Calculated properties

tetragonal Sr$_{2}$PbSnO in No. 123 by r2SCAN => mass per unit volume 6.513 g/cm3, average nearest-neighbor distance ⟨d$_{NN}$⟩ 2.752 angstrom, unit-cell edge length a 5.075 angstrom, cell parameter along the c axis 5.120 angstrom, Sr–neighbour distance averaged over the 2 closest atoms 2.537 angstrom, Pb–neighbour distance averaged over the 2 closest atoms 2.560 angstrom
tetragonal CsAgSi$_{2}$ in No. 131 by r2SCAN => mass per unit volume 2.521 g/cm3, average nearest-neighbor distance ⟨d$_{NN}$⟩ 2.656 angstrom, unit-cell edge length a 6.779 angstrom, cell parameter along the c axis 8.514 angstrom, average distance between each Si atom and its closest neighbour 2.068 angstrom
Li3TaSe4 in P-43m by r2SCAN => mass per unit volume 3.513 g/cm3, average nearest-neighbor distance ⟨d$_{NN}$⟩ 2.483 angstrom, unit-cell edge length a 6.255 angstrom, average of the 4 shortest interatomic distances from the Ta site 2.399 angstrom
cubic Cu$_{3}$GeN in No. 221 by r2SCAN => mass per unit volume 7.408 g/cm3, average nearest-neighbor distance ⟨d$_{NN}$⟩ 2.145 angstrom, unit-cell edge length a 3.961 angstrom, average of the 2 shortest interatomic distances from the Cu site 1.981 angstrom